Calculated properties

r²SCAN-D4//ωB97X-D3(BJ) run on gas-phase dissociative electron attachment e⁻ + FeCp(NH2) → Fe(NH2) + Cp⁻ (remark: not checked against measurements; a ground state's spin is unsure) finished: 0 K thermochemical threshold energy = 1.97 eV